clean cubic TaN(100) in a distorted geometry, Si atom (in SiH3; bonded to 3 H, and to 2 Ta of the surface; one of 2 alike) of reacted Si2H6 (split into 2 × SiH3 (on Ta)), coverage 0.65 per nm² by r2SCAN ΔSCF on r2SCAN+rVV10 geometries (remark: not checked against measurements; the thin slab distorts; the surface is metastable, as it has a lower form; the slab is probably too thin, so it may be 0.4 eV off; other products may be lower) -> core-level Si 2p3/2 binding-energy shift (relative to Si bonded to 3 H and Si in gaseous Si2H6, after adding the adsorbate-free surface's work function) -3.15 eV, initial-state part of the Si 2p3/2 shift (relative to Si bonded to 3 H and Si in gaseous Si2H6, after adding the adsorbate-free surface's work function) -0.50 eV, final-state (screening) part of the Si 2p3/2 shift (relative to Si bonded to 3 H and Si in gaseous Si2H6, after adding the adsorbate-free surface's work function) -2.65 eV
clean Si(001)-2×1, reaction SiHCl3(g) → SiCl3* + H* (dissociative adsorption; SiCl3 goes to the Ge atom and H to the Si atom) at the two atoms of one dimer (bare Si and bare Ge), 2.36 nm² cell by RPBE//r2SCAN+rVV10 (remark: r2SCAN+rVV10 missed its lab check on barriers) -> activation barrier (from the adsorbed state) 0.49 eV, transition-state energy (relative to the separated reactants) 0.70 eV, reverse barrier 1.86 eV, overall barrier (largest rise from any state to a later one) 0.70 eV
amorphous In-Ga-Zn oxide (In:Ga:Zn = 1:4:1), O atom (bonded to 1 In, 2 Ga and 1 Zn at 1.97 to 2.07 Å), defect-free, quenched sample 1 by r2SCAN with semicore states (remark: such values missed their lab check; a learned potential made the glass) -> quadrupole coupling C_Q of ¹⁷O 2.79 MHz
hydroxylated rutile SnO2(110), with 4.7 terminal OH and 4.7 bridging OH per nm², Hf atom (in Cl3Hf; bonded to 3 Cl, and to 2 O of the surface) of the adsorbed product of the step O-H* + HfCl4 → O-HfCl3* + HCl, coverage 0.78 per nm² by HSE06 ΔSCF on r2SCAN+rVV10 geometries (remark: its lab check passed, but had no case like this; its calibration, in a metal, may not carry over; the product may have lower forms; less sure for a transition metal in a compound) -> core-level Hf 4f7/2 binding energy (from the vacuum level of the adsorbate-free surface, calibrated to one measured line) 22.01 eV
an antiparallel bilayer of HfS2 midway between AbC AcB and AbC BaC stacking, at +2% biaxial strain, sites lettered from the bottom, anions in capitals by LDA (remark: not checked against measurements) -> energy relative to AbC AcB stacking 10.93 meV per unit cell, interlayer spacing between the facing atomic planes 2.990 Å
adsorbate-free Ir(111), C atom (in CH3Zn; bonded to 3 H and Zn) of reacted ZnMe2 (split into CH3Zn (on Ir) and CH3 (on Ir)), coverage 0.98 per nm² by r2SCAN ΔSCF on r2SCAN+rVV10 geometries (remark: not checked against measurements; other products may be lower; a charge-transfer final state, so the main line may lie higher) -> core-level C 1s binding-energy shift (relative to C bonded to 3 H and Zn in gaseous ZnMe2, after adding the adsorbate-free surface's work function) -1.41 eV, final-state (screening) part of the C 1s shift (relative to C bonded to 3 H and Zn in gaseous ZnMe2, after adding the adsorbate-free surface's work function) -2.13 eV
perovskite LaScO3, (001) film at -2% biaxial strain, space group P21/m, pseudocubic axes a ≤ b by r2SCAN+rVV10 (remark: this method missed its lab check; r2SCAN+rVV10 missed a lab check of how strain shifts anatase's soft mode) -> soft-mode frequency along a 172 cm-1, soft-mode frequency along b 150 cm-1, soft-mode frequency along c 172 cm-1, soft-mode share of the ionic permittivity along a 0.10, soft-mode share of the ionic permittivity along b 0.51, soft-mode share of the ionic permittivity along c 0.43
hydrogenated amorphous silicon carbonitride (SiCN:H) with 39% H (modelled as Si36N22C28H54), one Xe atom, at one cell's lowest site, centred 2.11 Å from the nearest atom of the undisturbed glass, closest contact Xe to H 2.76 Å by r2SCAN on r2SCAN+rVV10 geometries (remark: not checked against measurements; the glass is a bond-switching model) -> solution energy (from the free gas, negative if bound) 0.60 eV
amorphous SiN:H network in which H makes up 20% of the atoms (Si₄₄N₆₂H₂₆ cell), one Kr atom, at one cell's bottleneck, in a ring of 8 Si and 8 N atoms, centred 1.32 Å from the nearest atom of the undisturbed glass, closest contact Kr to H 2.33 Å, at the transition state by r2SCAN+rVV10 (remark: the glass is a bond-switching model) -> Bader charge of Kr -0.02 e, largest displacement of an atom of the glass 1.16 Å, strain energy of the glass 1.28 eV
anatase TiO2 with 1 Ba for Ti and 2 Ta for Ti in 16 formula units, lowest arrangement found, stress-free, space group P1, the ideal anatase cell's axes a ≤ b by PBEsol on r2SCAN+rVV10 geometries (remark: not checked against measurements) -> mean Born effective charge of Ti along a 6.06 e, mean Born effective charge of Ti along b 6.07 e, mean Born effective charge of Ti along c 5.19 e, mean Born effective charge of Ta along a 7.03 e, mean Born effective charge of Ta along b 7.31 e, mean Born effective charge of Ta along c 6.69 e
fluorine substituting for selenium in a free-standing 2H Janus MoSSe single layer by dielectric-dependent range-separated hybrid r2SCAN (remark: such values missed their lab check) -> transition level above valence band (+1/0) 1.28 eV, transition level below conduction band (+1/0) 1.32 eV, transition level relative to the vacuum level (+1/0) -5.06 eV, transition level above valence band (0/-1) 2.33 eV, transition level below conduction band (0/-1) 0.26 eV, transition level relative to the vacuum level (0/-1) -4.00 eV
amorphous multicomponent oxide with In, Ga and Zn cations in a mole ratio of 1:3:6, O atom (bonded to 3 Zn; 2.94 Å from the defect) at interstitial H (charge -1; as H on metal; nearest metals Zn at 1.6 Å, Ga at 2.4 Å, Zn at 2.8 Å, Zn at 2.9 Å and Zn at 3.0 Å) by LAK on r2SCAN geometries (remark: such values missed their lab check; a learned potential made the glass; usually not the lowest form at this charge) -> quadrupole coupling C_Q of ¹⁷O 4.22 MHz
gaseous AuCl(CO), name: carbonylchlorogold by ωB97X-D3(BJ) -> zero-point energy 0.255 eV, lowest harmonic wavenumber 83 cm-1, highest harmonic wavenumber 2255 cm-1
the aqueous equilibrium [CoF3(H2O)3] + F⁻ ⇌ [CoF4(H2O)2]⁻ + H2O by ωB97M-V/SMD//B3LYP-D4 with 12 explicit outer waters (remark: this method missed its lab check; the method's mean absolute error on like measurements is 1.8 log units) -> log10 of the binding constant at 25 °C -2.0, standard Gibbs energy of reaction at 25 °C 11.3 kJ/mol
electron-induced cleavage of a free Ru(CO)₃ molecule into neutral Ru(CO)₂, the CO⁺ fragment ion and 2 outgoing electrons by PBE0-D3(BJ)//ωB97X-D3(BJ) (remark: not checked against measurements) -> thermochemical threshold energy at 0 K 15.76 eV
t-ZrO₂ (101) slab in vacuum (P42/nmc, 6 cation layers), indexed on a 3.6 × 3.6 × 5.2 Å cell, 1×2 cell, bare, doped with 2 Y for Zr and 1 O vacancy per 91 Å² cell, dopants in the outermost cation layer by r2SCAN+rVV10 (remark: not checked against measurements) -> solution energy (taking up bixbyite Y2O3 and giving off monoclinic ZrO2) -0.835 eV per Y, change on doping in the vacuum-level step (face near the dopants minus far face) -0.40 eV
gaseous MoO(Me-amd)2, name: bis(N,N'-dimethylacetamidinato)oxomolybdenum by ωB97M-V//ωB97X-D3(BJ) -> Mo 4d share of the orbital emptied by vertical ionization 91 %, root-mean-square radius of the orbital emptied by vertical ionization 1.4 Å
gas-phase dissociative ionization e⁻ + GeH2(OMe) → GeH2 + OCH3⁺ (rearranged) + 2 e⁻ by CCSD(T)//ωB97X-D3(BJ) (remark: not checked against measurements) -> thermochemical threshold energy at 0 K 9.80 eV
amorphous multicomponent oxide with In, Ga and Zn cations in a mole ratio of 3:1:1, O atom (neighbours In at 2.01 Å (which has 5 O), In at 2.07 Å (5 O), In at 2.08 Å (6 O); 2.83 Å from the defect) at an O vacancy (charge 0; the missing O was bonded to 3 In; nearest metals In at 1.7 Å, In at 1.8 Å, In at 2.2 Å, In at 3.2 Å and Ga at 3.6 Å) by r²SCAN (remark: such values missed their lab check; a learned potential made the glass) -> quadrupole coupling C_Q of ¹⁷O 4.51 MHz, field-gradient asymmetry η 0.76
aqueous conversion of [Sn(CH3N5)(OH)(H2O)2]⁺ (seesaw, singlet, ligand bound by 1 ring N, protonated at ring N) to [Sn(CH3N5)(OH)(H2O)3]⁺ (square pyramidal, singlet, ligand bound by 1 ring N, protonated at ring N), balanced by liquid water; ligand, in any protonation state: 5-aminotetrazolate by ωB97M-V/SMD//B3LYP-D4 with 12 explicit outer waters and a learned potential's vibrations (remark: not checked against measurements; unsure by about 10 kJ/mol) -> standard Gibbs energy change at 25 °C 19.0 kJ/mol
TlS in R-3m by PBEsol + Boltzmann transport with electron-phonon scattering (remark: the same calculation in r2SCAN missed its lab check; without dispersion, so weakly bound layers or chains may lie too far apart; it has a gap, or nearly one, in some functional, so may be no metal) -> phonon-limited resistivity at 295 K (along a) 118 μΩ cm, phonon-limited resistivity at 295 K (along c) 42.4 μΩ cm, phonon-limited resistivity at 295 K (from the conductivity's mean over directions) 74.2 μΩ cm, electron mean free path at 295 K, as ρλ over the phonon-limited resistivity 8.03 nm
α-cristobalite SiO₂(101) terminated by 4.9 non-geminal single silanol groups per nm², reaction O-Si(nPr)(OMe)2* + H2O → O-Si(OH)(OMe)2* + C3H8 (co-reactant's ligand exchange; following O-H* + Si(nPr)(OMe)3 → O-Si(nPr)(OMe)2* + MeOH; the grafted Si is bonded to one O of the surface), 1.63 nm² cell by ωB97M-V//r2SCAN+rVV10 with a CCSD(T) cluster correction (remark: r2SCAN+rVV10 missed its lab check on barriers; a higher saddle may lie on the way) -> activation barrier (from the adsorbed state) 2.57 eV, transition-state energy (relative to the separated reactants) 2.01 eV, reverse barrier (from the adsorbed products) 3.36 eV
amorphous Al₂O₃ bearing 7.2 OH per nm², with adsorbed SiHCl₃, coverage 0.90 per nm², intact by rev-vdW-DF2//r2SCAN+rVV10 (remark: not checked against measurements; one small patch, and a learned potential made the glass; the surface is metastable, as it has a lower form; at best metastable, as a reacted form is lower in r2SCAN+rVV10; a bond of the surface opens) -> adsorption energy (negative if bound) -0.85 eV
CH/IrAl(110), Al/Ir-terminated surface, 1.02 nm² cell by optB88-vdW//rev-vdW-DF2 (remark: not checked against measurements; the surface itself rearranges) -> mean formation energy per adsorbate (7.8 per nm², against CH4(g) and H2(g)) 1.76 eV, mean formation energy per adsorbate (9.8 per nm², against CH4(g) and H2(g)) 1.91 eV, mean formation energy per adsorbate (10.8 per nm², against CH4(g) and H2(g)) 2.00 eV
Ge dangling bond (backed by three O) with added H near the interface of nitrided GeO2 on Ge(001), 5.1 Å into the amorphous GeO2 from interface 1 by r²SCAN (remark: one site in one model; the defect moves or rebonds away from this site; a lower structure may be missing; not checked against measurements) -> binding energy (positive if bound) relative to a free H atom (Fermi level at the VBM of Ge) 3.45 eV, binding energy (positive if bound) relative to a free H atom (Fermi level at mid-gap of Ge) 3.58 eV
N adatom on Ru(101̄1) by r2SCAN+rVV10//rev-vdW-DF2 (remark: the same calculation in rev-vdW-DF2 missed its lab check) -> formation energy (against NH3(g) and H2(g)) -0.32 eV
the gas-phase reaction WCl5(PH3) → WCl5 + PH3 by a collision-limit estimate on PBE0-D3(BJ) (remark: not checked against measurements; spin-orbit coupling is treated only roughly) -> log10 of an upper bound on the high-pressure rate constant in s⁻¹ (200 °C) 8.9, log10 of an upper bound on the high-pressure rate constant in s⁻¹ (300 °C) 10.3, log10 of an upper bound on the high-pressure rate constant in s⁻¹ (400 °C) 11.2
amorphous HfO2 with 6.7 OH per nm², reaction [C5HF6O2]* + Hf(NMe2)4 → NMe2* + [C5HF6O2]Hf(NMe2)3* (Hf(NMe2)4 = tetrakis(dimethylamido)hafnium) at a full inhibitor layer of hexafluoroacetylacetone (enol) (bound by Hhfac + OH* → C5HO2F6* + H2O; 2.5 per nm²), 1.19 nm² cell, gas at 10 Pa by transition-state theory on rev-vdW-DF2//r2SCAN+rVV10 (remark: not checked against measurements; from a constrained structure, not a true saddle; one patch of a glass that a learned potential made; with estimated vibrations) -> log10 of the rate constant of the reaction from the adsorbed state in s⁻¹ (250 °C) -27.0
amorphous InGaZnO4 of low density (4.75 g/cm³), O atom (bonded to 3 In; 3.11 Å from the defect) at an O vacancy holding one H (charge +1; as H on metal; the missing O was bonded to 2 In and 1 Zn; nearest metals In at 1.7 Å, In at 2.4 Å, Ga at 3.1 Å, Zn at 3.3 Å and In at 3.6 Å) by LAK on r2SCAN geometries (remark: such values missed their lab check; a learned potential made the glass) -> quadrupole coupling C_Q of ¹⁷O 5.21 MHz
gas-phase dissociative electron attachment e⁻ + InMe2(NH3) → InMe(NH3) + CH3⁻ by B2GP-PLYP-D3(BJ)//ωB97X-D3(BJ) (remark: not checked against measurements) -> thermochemical threshold energy at 0 K 1.21 eV
isolated Fe⁰–Ir⁰ atom pair, lowest electronic state found, relative to the separate atoms by scalar-relativistic ωB97M-V (remark: not checked against measurements; lacks spin-orbit coupling, which matters here) -> interaction energy (1.6 Å apart) 4.897 eV, interaction energy (1.8 Å apart) 0.205 eV, interaction energy (2 Å apart) -1.570 eV
aqueous conversion of [NbO2(OH)3]²⁻ (distorted trigonal bipyramidal, singlet) to [NbO(OH)5]²⁻ (octahedral, singlet), balanced by liquid water by LC-ωPBE-D3(BJ)/SMD//B3LYP-D4 with no outer waters (remark: not checked against measurements) -> standard Gibbs energy change at 25 °C 9.0 kJ/mol